InSTi₂ in R3m by r²SCAN → ε2^inter(0.5 eV) 24, ε2^inter(0.75 eV) 26, ε2^inter(1 eV) 37, ε2^inter(1.25 eV) 29, ε2^inter(1.5 eV) 25, ε2^inter(2 eV) 23
PdRh₇ in Fm-3m by r²SCAN → ε2^inter(0.5 eV) 169, ε2^inter(0.75 eV) 76, ε2^inter(1 eV) 60, ε2^inter(1.25 eV) 52, ε2^inter(1.5 eV) 43, ε2^inter(2 eV) 26